Nb2NiRuSn2 (I-42d), Sn vacancy (V_Sn), at the allowed chemical potentials that minimize its formation energy
functional: r2SCAN with HSE06 band edges
remark: further charges may be stable
E_form at the VBM (q = +2): 3.69 eV
E_form at the VBM (q = +1): 3.95 eV
E_form at the VBM (q = 0): 4.33 eV

Ti3Ni4Sb4(001) (I-42m), outermost layer 2 Ni, subsurface Sb, from the bulk band edges
functional: r2SCAN
VBM depth below vacuum: 4.43 eV

MgS (F-43m), Mg vacancy, in the growth that favours it most
functional: r2SCAN with HSE06 band edges
E_form at the VBM (q = +3): 0.74 eV
E_form at the VBM (q = +2): 0.92 eV
E_form at the VBM (q = -1): 4.35 eV
E_form at the VBM (q = -2): 7.01 eV

Mg2InSbN4 (Pmn2_1)
functional: r2SCAN
first-neighbor distance r(Sb–N): 1.99 Å
first-neighbor distance r(Mg–N): 2.08 Å
first-neighbor distance r(In–N): 2.16 Å